DFT results

Formula & Space group & Case & Theory & Migration barrier for Mg by vacancies along the easiest path, by a learned potential [eV] \\
\hline
Sn2FeCd2MgO8 & P222_1, #17 & ion: Mg, by: vacancy, directions: 1 & a learned potential (on structures that it relaxed and DFT didn't) & 3.75 \\